At the HSE06 on r2SCAN geometries level, a Zn atom (neighbours O at 1.92, 2.00 and 2.09 Å; H at 1.67 Å; nearest metal Zn at 2.87 Å; 1.67 Å from the defect) at an O vacancy holding two H (charge +2; as one H on metal and a hydroxyl; the missing O was bonded to 4 Zn; nearest metals Zn at 1.9 Å, Zn at 1.9 Å, Zn at 2.3 Å, Zn at 2.9 Å and Zn at 3.1 Å) in amorphous Ga-Zn oxide (Ga:Zn = 1:5) (remark: such values missed their lab check; a learned potential made the glass) shows a quadrupole coupling C_Q of ⁶⁷Zn of 19.7 MHz and a field-gradient asymmetry η of 0.26.
At the PBE0-D3(BJ)/SMD//B3LYP-D4 level, Si-H scission by HF (aq., Si(SiH3)3-H cluster for Si) (etchant at 1 mol/L, no additional explicit waters, direct adduct-free path) (remark: this method missed its lab check) shows a Gibbs energy of the reactant complex relative to the separated reactants (25 °C) of 14.9 kJ/mol, a Gibbs energy of the transition state relative to the separated reactants (Si-F forms, Si-H breaks and H transfer, 25 °C) of 174.8 kJ/mol and a Gibbs energy of the product complex relative to the separated reactants (25 °C) of -46.5 kJ/mol.
According to HSE06 on r2SCAN+rVV10 geometries, polar orthorhombic (Pca21) ZrO2 with Zn on 3.12% of the cation sites and compensating vacancies on 1.56% of the O sites ((111) film biaxially strained by 0%, one Zr31ZnO63 SQS, P reversal in 32 f.u., lowest path found, path unconstrained) (remark: not checked against measurements) has a switching barrier of 24.8 meV per formula unit.
According to r2SCAN+rVV10, the etch step (*Si)3SiCl + Br2(g) → (*Si)2SiBrCl + *SiBr (Br2 breaking the Si-Si back bond) on Si(111), with one Cl on each top Si atom (1.15 nm² cell) has a zero-point correction to the adsorption energy before reaction of 0.01 eV.
At the rev-vdW-DF2 level, the band of the twist of CH2 bonded to C and Ga (mixed with the rock of CH3 bonded to C; the higher in wavenumber of 2 such; one mode per cell) at the reacting site after the step O-H* + GaEt3 → O-GaEt2* + C2H6 on hydroxylated (-111)-oriented monoclinic HfO2 surface with 2.3 × 10¹⁴ terminal and 2.3 × 10¹⁴ bridging OH per cm² (simulation cell of 1.3 nm²) (remark: such values missed their lab check in r2SCAN+rVV10; the product may have lower forms) shows a harmonic wavenumber of 1216 cm-1.
At the rev-vdW-DF2 level, Pd in place of one Rh atom 2.2 Å below the stepped Rh(211) surface shows a height of Pd above the clean surface's top atoms of -2.26 Å, a displacement of Pd from the lattice site of 0.03 Å, a distance from Pd to the nearest Rh of 2.65 Å, a Bader charge of Pd of -0.06 e and a largest displacement of a host atom of 0.02 Å.
According to r2SCAN+rVV10, layered hexagonal AlN (layers constrained to be planar) co-doped with 2.08% Ca on the cation sublattice and 2.08% O on the anion sublattice (unstressed, disorder represented by a single Al47CaN47O quasirandom cell) (remark: not checked against measurements) has an energy relative to the wurtzite phase of 214.2 meV per formula unit.
At the TASK level, an O vacancy near the interface of Hf0.5Zr0.5O2/SiO2 on the Si(001) substrate (0.1 Å into the amorphous SiO2 from interface 2, the first interface of SiO2 with Hf0.5Zr0.5O2) (remark: one site in one model; one charge is only metastable; the same calculation in HSE06 missed its lab check) shows a transition level above valence band of Si (+1/0) of 1.06 eV.
At the LAK on r2SCAN geometries level, an In atom (bonded to 4 O and 1 H; to 5 O without the defect; 2.04 Å from the defect) at an O vacancy holding two H (charge 0; as two H on metals; the missing O was bonded to 3 In; nearest metals In at 2.2 Å, In at 2.3 Å, In at 2.4 Å, In at 3.2 Å and In at 3.2 Å) in non-crystalline In2O3 (remark: such values missed their lab check, which had only other elements; a learned potential made the glass) shows a quadrupole coupling C_Q of ¹¹⁵In of -260 MHz.
At the LAK on r2SCAN geometries level, P-site-doped AlP (F-43m) with 3.8×10²⁰ Se atoms per cm³ (1.56% of that sublattice) (without spin-orbit coupling, periodic arrangement of neutral dopant atoms, undoped bulk r2SCAN cell dimensions) (remark: not checked against measurements) shows a shift of the valence band edge on doping (aligned at the host's cores) of -0.024 eV, a spectral weight kept by the valence band edge of 98 %, a share of the valence band edge on Se of 0.4 %, a shift of the conduction band edge on doping (aligned at the host's cores) of -0.029 eV, a spectral weight kept by the conduction band edge of 99 % and a share of the conduction band edge on Se of 1.3 %.
According to rev-vdW-DF2, an ordered monolayer of the alcohol C10H5F17O (R-OH → RO* + H*, R = 1H,1H,2H,2H-perfluorodecyl, H* on a surface anion) on clean hexagonal La2O3(0001) slab (molecular coverage 2.49 nm⁻², 1 per periodic cell) (remark: this kind of calculation missed its lab check; such tilts were far too large; includes a rearrangement of the surface) has a tilt of the tails from the surface normal of 37 degrees.
At the HSE level, Zn on Ga's site next to a vacancy of P in zinc-blende GaP (F-43m) (charge +1, spin 1/2, about C3v symmetry, nucleus: P with 4 Ga at 2.36 Å, 5.79 Å from the atom with the most spin, mean of 6 alike) (remark: this charge is never the stable one) shows a net spin on the atom (in its Voronoi cell) of 0.004 electrons, a net s spin on the atom (in its PAW sphere) of 0.001 electrons and a net p spin on the atom (in its PAW sphere) of 0.002 electrons.
At the rev-vdW-DF2 level, an adatom of Au on free-standing monolayer WSe2 (2H) under 2% biaxial tension shows a most stable charge with Fermi level in mid gap of 0.00 e.
According to RPBE//r2SCAN+rVV10, the etch step (*NH)2(*O)SiF + HF(g) + HF(g) → (*NH)(*O)SiF2 + *NH2 + HF(g) (HF breaking the Si-N back bond, with a second HF as the proton's relay) on amorphous Si2N2O with 1.7 × 10¹⁴ NH2/cm², 3.4 × 10¹⁴ OH/cm² and 3.4 × 10¹⁴ NH/cm² (cleaving the 1.71 Å bond of the Si initially bound to F, O, N and N at 1.59, 1.64, 1.69 and 1.71 Å, respectively, 1.18 nm² slab cell) (remark: r2SCAN+rVV10 missed its lab check on barriers; a higher saddle may lie on the way; its edge-sharing tetrahedra may be unusually reactive; one patch of a glass that a learned potential made; one site of one small amorphous model; the saddle covers only a later part of the step; the saddle covers only part of the step; the surface is metastable, as it has a lower form) has a transition-state energy (relative to the separated reactants) of -0.04 eV and a reverse barrier (from the adsorbed products) of 0.84 eV.
At the optB88-vdW//rev-vdW-DF2 level, TaF5/Al3Ta(110) (Al termination, C2H5 precoverage 5.0 nm⁻²) (A = 1.4 nm²) (remark: the same calculation in rev-vdW-DF2 missed its lab check on clean surfaces; the layer rearranges into a higher form than its reference, and a lower one may exist) shows an adsorption energy (negative if bound) of -0.83 eV and a change in adsorption energy from the clean surface (positive if weaker) of 1.51 eV.
At the r²SCAN level, an In atom (bonded to 6 O; 3.50 Å from the defect) at interstitial H (charge -1; as H on metal; nearest metals Ga at 1.7 Å, In at 1.9 Å, Ga at 2.9 Å, Ga at 3.0 Å and In at 3.5 Å) in amorphous InGaO_x (In/Ga = 1/1) (remark: such values missed their lab check, which had only other elements; a learned potential made the glass; usually not the lowest form at this charge) shows a quadrupole coupling C_Q of ¹¹⁵In of -280 MHz and a field-gradient asymmetry η of 0.68.
According to r²SCAN, a free-standing 0.68 nm thick (111) film of ScAl (Pm-3m) (7 atomic layers, both faces Al-terminated) has a density of states at the Fermi level of 0.496 states/(eV atom).
According to r2SCAN+rVV10 + harmonic transition-state theory on rescaled r2SCAN geometries and vibrations, F migration by the interstitial mechanism in NbB2 (P6/mmm) (in the fastest direction, within the (001) plane, under 1 bar each of HF and H2, as if the solution stayed dilute and no compound formed) (remark: not checked against measurements; the real crystal is probably full of vacancies, unlike this ideal one) has a log10 of the permeability in atoms/(m s) (100 °C) of -69.6, a log10 of the permeability in atoms/(m s) (400 °C) of -30.9 and a log10 of the permeability in atoms/(m s) (800 °C) of -12.9.
According to rev-vdW-DF2, N2H4 adsorbed on Mo(110) precovered with 2.3 (EtCp) per nm² (1.75 nm² cell) has a shortest bond from adsorbate N to surface Mo of 2.32 Å, a longest N-H bond length within the adsorbate of 1.04 Å and a N-N bond length within the adsorbate of 1.45 Å.
According to HSE06 (relaxed in HSE06), F on O's site in amorphous InGaZnO4 (cooled at 3 K/ps) (at an O site originally bonded to Ga at 1.90 Å, Zn at 1.92 Å, Zn at 2.01 Å, In at 2.30 Å) (remark: a learned potential made the glass; not checked against measurements; one site in one model; includes a lasting rearrangement of the glass) has a Fermi level, counted upwards from the conduction band minimum, at which the ion takes two electrons and parts into a neutral O vacancy and a distant ion (charge +1) of 0.52 eV.
At the r2SCAN-D4//ωB97X-D3(BJ) level, the post-reaction complex of the gas-phase protolysis NiCl2 + HI → NiClI + HCl (triplet spin state) (remark: not checked against measurements) shows an enthalpy at 298 K relative to the separated reactants of -57.1 kJ/mol.
At the LAK on r2SCAN geometries level, a Zn atom (bonded to 5 O; to 4 O without the defect; 3.14 Å from the defect) at an O vacancy (charge +2; the missing O was bonded to 1 In and 2 Zn; nearest metals In at 2.1 Å, Zn at 2.3 Å, Zn at 2.4 Å, Zn at 3.1 Å and Zn at 3.1 Å) in amorphous InZnO_x (In/Zn = 1/5) (remark: such values missed their lab check; a learned potential made the glass) shows a quadrupole coupling C_Q of ⁶⁷Zn of 19.9 MHz.
According to PBE0-D3(BJ)/SMD//B3LYP-D4, Ge-O bond breaking by H2O2(aq), without O-O scission, in SiGe modeled as a GeH(SiH3)2-OH cluster (microsolvated by 3 extra waters, 1 mol/L etchant, associative route, not the most favorable path found) (remark: this method missed its lab check) has a Gibbs energy barrier at 25 °C (largest rise from the reactants or any minimum reached first) of 90.0 kJ/mol.
At the r2SCAN ΔSCF on r2SCAN+rVV10 geometries level, a surface Si atom (bonded to Si and 4 Ti, and to W of the adsorbate; 0.1 Å below the adsorbate-free surface's top heavy atom) beside reacted WCl5 (split into Cl4W (on Si and Ti) and Cl (on Ti)) on clean C54-TiSi2(001) (surface coverage 0.64 nm⁻²) (remark: its lab check passed, but had no case like this; the thin slab distorts; the surface is metastable, as it has a lower form; other products may be lower) shows a core-level Si 2p3/2 binding energy (from the Fermi level, calibrated to one measured line) of 99.26 eV, a core-level Si 2p3/2 binding-energy shift (relative to the substrate's own line) of 0.29 eV, an initial-state part of the Si 2p3/2 shift (relative to the substrate's own line) of 0.26 eV and a final-state (screening) part of the Si 2p3/2 shift (relative to the substrate's own line) of 0.03 eV.